DD-PBE0 on HSE06 geometries gives a vacancy–La defect pair (Va_O–La_Hf) in HfO₄Zr (space group Pc, #7) (polar o-phase, (001) planes stacked Hf/Zr/Hf/Zr, q = -2, spin state S = 1/2, O site with a first shell of 2 Hf + 1 Zr at d_avg = 2.11 Å, local symmetry ~C1) a net spin on all the Hf atoms of 0.14 electrons, a net spin on all the La atoms of 0.11 electrons, a net spin on all the O atoms of 0.36 electrons and a net spin on all the Zr atoms of 0.38 electrons.
DD-PBE0 on HSE06 geometries gives a Si–La defect pair (Si_Hf–La_Hf) in baddeleyite-type HfO₂ (spin-1/2 center with charge 0 and roughly C1 symmetry) (remark: a lower, rearranged state exists) a net spin on all the Hf atoms of -0.02 electrons, a net spin on all the La atoms of 0.01 electrons, a net spin on all the O atoms of 1.02 electrons and a net spin on all the Si atoms of 0.00 electrons.
PBEsol on HSE06 geometries predicts that a Mg–Hf defect pair (Mg_Si–Hf_Si) in α-quartz O₂Si (spin-1/2 center with charge -1 and roughly C1 symmetry) (remark: HSE06, which gave the structure, may spread the hole too far) has a net spin on all the Hf atoms of 0.00 electrons, a net spin on all the Mg atoms of -0.01 electrons, a net spin on all the O atoms of 1.00 electrons and a net spin on all the Si atoms of 0.01 electrons.
DD-PBE0 on HSE06 geometries predicts that Hf-site Sc (Sc_Hf) in hafnon (HfO₄Si) (spin-1/2 center with charge 0 and roughly C1 symmetry) (remark: a lower, rearranged state exists) has a net spin on all the Hf atoms of -0.01 electrons, a net spin on all the O atoms of 1.03 electrons, a net spin on all the Sc atoms of 0.00 electrons and a net spin on all the Si atoms of -0.01 electrons.